Computed values

Rh2AgZn3 (space group P4/mmm), neutral Rh vacancy, 24-atom cell, from the pure elements
functional: r²SCAN
defect formation energy: 1.15 eV

Cd4Zn2S3Te3 (space group P1, triclinic), neutral vacancy on the Cd sublattice (V_Cd) (site 3 of 4), 24-atom cell, from the pure elements
functional: r2SCAN+rVV10
defect formation energy: 3.03 eV

Au3Cu5Sn8 (space group P-3m1, trigonal), neutral vacancy on the Sn sublattice (V_Sn) (site 4 of 4), 48-atom cell, from the pure elements
functional: r2SCAN+SOC
remark: doubtful: it includes the strain energy of another functional's geometry
defect formation energy: 1.23 eV

PbBrI (space group R-3m), neutral Br interstitial, 24-atom cell, from the pure elements
functional: MACE-MPA-0+D3(BJ) (machine-learned potential)
defect formation energy: -0.35 eV

ordered Si0.5Ge0.375Sn0.125 (space group Amm2, orthorhombic), neutral vacancy on the Si sublattice (V_Si) (next to 2 Ge, 1 Si and 1 Sn), 32-atom cell, from the pure elements
functional: GGA-PBEsol
defect formation energy: 1.06 eV

V7Rh (space group Im-3m, cubic), neutral vanadium antisite on the Rh site, 32-atom cell, Rh-rich
functional: HSE
remark: doubtful: it includes the strain energy of another functional's geometry
defect formation energy: 1.85 eV

RhPtPdSn (space group Pmmm, orthorhombic), neutral vacancy on the Sn sublattice (V_Sn), 32-atom cell, from the pure elements
functional: r2SCAN+SOC
defect formation energy: 3.51 eV

SrZr2Pt2 (space group I4/mmm, tetragonal), neutral vacancy on the Pt sublattice (V_Pt), 25-atom cell, from the pure elements
functional: r2SCAN+rVV10
defect formation energy: 4.95 eV

LaScPd6 (space group P4/mmm, tetragonal), neutral vacancy on the La sublattice (V_La), 32-atom cell, from the pure elements
functional: HSE
remark: doubtful: it includes the strain energy of another functional's geometry
defect formation energy: 5.11 eV

Sr2PtAl (space group R3m), neutral Al vacancy, 28-atom cell, from the pure elements
functional: r²SCAN
defect formation energy: 1.10 eV

MgInAl (space group I4mm), neutral In vacancy, 27-atom cell, from the pure elements
functional: r²SCAN
remark: doubtful
defect formation energy: 0.54 eV

Sr2PtPd3Ga4 (space group P-4m2, tetragonal), neutral Pt antisite on the Ga site (Pt_Ga) (site 1 of 3), 30-atom cell, from the pure elements
functional: OFR2
remark: doubtful: it includes the strain energy of another functional's geometry
defect formation energy: 0.39 eV